We ran r2SCAN+rVV10 on orthorhombic C6H4KN3O3S (space group P212121) and found that its hole effective mass along c is 6.4 m0, its mh* (∥ a) is 7.5 m0 and its hole effective mass along [010] is 43 m0.

When orthorhombic VOF (space group Pnma) is calculated with r2SCAN+U, the number of electrons in occupied 3d states per V atom is 3.0, the vanadium 3d band centre (filled states only, valence band top at zero) is -2.44 eV, the number of electrons in occupied 2p states per O atom is 5.0, the oxygen 2p band centre (filled states only, valence band top at zero) is -4.26 eV, the number of electrons in occupied 2p states per F atom is 5.6 and the fluorine 2p band centre (filled states only, valence band top at zero) is -6.08 eV.

When orthorhombic MnFe2 (space group Immm) is calculated with r2SCAN meta-GGA, the EFG Vzz (Mn) is -0.99 ×10²¹ V/m², the Mn quadrupolar asymmetry parameter ηQ is 0.80, the Mn quadrupolar coupling constant CQ (absolute value) is 7.91 MHz, the highest Mn NQR frequency is 2.16 MHz, the EFG Vzz (Fe) is 2.47 ×10²¹ V/m² and the Fe quadrupolar asymmetry parameter ηQ is 0.60.

When hexagonal LaInAl (space group P-6m2) is calculated with r2SCAN meta-GGA, the reflectance dip wavelength is 520 nm and the dip reflectance is 43 %.

We ran r2SCAN meta-GGA on monoclinic Sc2Ti4In3C3 (space group C2/c) and found that its EFG Vzz (Sc) is 2.07 ×10²¹ V/m², its Sc quadrupolar asymmetry parameter ηQ is 0.29, its Sc quadrupolar coupling constant CQ (absolute value) is 11.0 MHz and its highest Sc NQR frequency is 2.34 MHz.

When iota-phase Ce7O12 is calculated with r2SCAN+U, the average Bader volume of Ce is 17.1 Å^3 and the average Bader volume of O is 14.8 Å^3.

When tetragonal ZrNi2Si2 (space group P4/nmm) is calculated with r2SCAN meta-GGA, the calculated VBM–CBM gap is 0.0 eV.

When orthorhombic Ca2Zn10Al (space group Pnnm) is calculated with r2SCAN meta-GGA, the mean atomic volume is 18 Å³/atom.

We ran r2SCAN meta-GGA on orthorhombic Y2Rh2Si3 (space group Cmcm) and found that its orbital-resolved DOS at EF for Y 4d (eV⁻¹ per Y atom) is 0.61, its orbital-resolved DOS at EF for Rh 4d (eV⁻¹ per Rh atom) is 0.57 and its orbital-resolved DOS at EF for Si 3p (eV⁻¹ per Si atom) is 0.26.

We ran r2SCAN meta-GGA on Pd2AgAu3In3 (space group P-62m) and found that its N(EF) with SOC is 0.28 per eV per atom.

We ran r2SCAN meta-GGA on triclinic Y3RhPd (space group P-1) and found that its C11 is 117 GPa, its C12 is 65.0 GPa, its C13 is 69.6 GPa, its C22 is 109 GPa, its C23 is 64.4 GPa and its C33 is 99.0 GPa.

We ran r2SCAN + spin-orbit coupling on orthorhombic Cs2NaAlP2 (space group Ibam) and found that its r2SCAN Eg w/ SOC is 1.82 eV.

We ran r2SCAN meta-GGA on trigonal ZnSnTeO6 (space group P-31c) and found that its number of electrons in occupied 5s states per Te atom is 0.7, its tellurium 5s band centre (filled states only, valence band top at zero) is -9.81 eV, its number of electrons in occupied 5p states per Te atom is 1.2, its tellurium 5p band centre (filled states only, valence band top at zero) is -5.67 eV, its number of electrons in occupied 2p states per O atom is 5.1 and its oxygen 2p band centre (filled states only, valence band top at zero) is -2.70 eV.

We ran r2SCAN meta-GGA on tetragonal Zr6MnCu (space group I4/mmm) and found that its density of states at the Fermi level is 0.83 per eV per atom.

When ilmenite-type TlSbO3 is calculated with r2SCAN+rVV10, the C15 is -5.1 GPa.

We ran r2SCAN meta-GGA on BaZnBe2F8 (space group C2/m) and found that its average Bader volume of Ba is 24.8 Å^3, its average Bader volume of Zn is 8.5 Å^3, its average Bader volume of Be is 1.3 Å^3 and its average Bader volume of F is 15.2 Å^3.

We ran r2SCAN meta-GGA on trigonal MgCu2In2 (space group P-3m1) and found that its formation energy is -0.1 eV atom⁻¹.

When triclinic ZnAl2SeS3 (space group P1) is calculated with r2SCAN meta-GGA, the VB1–VB2 splitting is 0.13 eV.

When Au4Al (space group Cmmm) is calculated with r2SCAN meta-GGA, the closest Au–Al contact distance is 2.58 angstrom.

We ran r2SCAN meta-GGA on monoclinic Sc3Zr2 (space group C2/c) and found that its closest Sc–Zr contact distance is 3.15 angstrom and its closest Sc–Sc contact distance is 3.16 angstrom.

When tetragonal Sr2CoPtN (space group P4/mmm) is calculated with r2SCAN meta-GGA, the largest sphere-integrated spin magnetic moment is 1.40 Bohr magnetons.

We ran r2SCAN meta-GGA on trigonal RaSr2O3 (space group P-3m1) and found that its E_hull is 43 meV/atom, its cohesive energy is 5.05 eV atom⁻¹, its mass density is 6.50 g/cm³ and its SOC-corrected formation energy is -2.786 eV atom⁻¹.

We ran r2SCAN meta-GGA on Mn2Fe5AlB2 (space group P4/mbm) and found that its number of electrons in occupied 2p states per B atom is 2.8 and its B 2p-band center vs. EF (occupied states) is -4.55 eV.

We ran r2SCAN shifted to the HSE06 gap on rhombohedral NiCo3Cr8S16 (space group R3m) and found that its calculated optical absorption onset relative to Eg is 0.25 eV, its direct absorption onset at α = 10 μm⁻¹ is 2.35 eV, its absorption coefficient at 589 nm from direct transitions is 3.9 per μm and its ideal PCE at 0.5 μm absorber thickness (direct transitions only) is 20.5 %.